intermetallic NiPd₂ (P3̄m1) | DFT (r2SCAN) | ρ_calc 10.87 g/cm³ | energy above the convex hull of competing phases 5 meV atom⁻¹ | cohesive energy 4.30 eV atom⁻¹ | DOS at E_F 0.54 per eV per atom
magnesium vanadium oxide Mg₂VO₃ (I4/mmm) | hybrid DFT (HSE06) | calculated band gap E_g 2.5 eV
NbOBr₃(110) (P4̄2₁m) | r²SCAN+rVV10 | E_vac − E_VBM 7.3 eV
Rh5Ge3 (P63/mcm), (0001) surface | DFT (r2SCAN) | γ_surf 1.2 J/m^2
indium zirconium nitride In₆Zr₉N₁₃ (P3̄m1) | DFT (PBEsol) | calculated band gap E_g 0.0 eV
ordered InPSe₁.₅S₂.₅ (Cm) | HSE06+D3 | volume per atom 23 Å³ per atom
potassium nickel aluminum oxide KNi₂AlO₆ (Cmcm) | r²SCAN+U | ρ_calc 3.60 g/cm³ | energy above the convex hull of competing phases -6 meV atom⁻¹
intermetallic BaMg₂Pt (Cmcm) | r²SCAN+rVV10 | formation energy per atom -0.6 eV atom⁻¹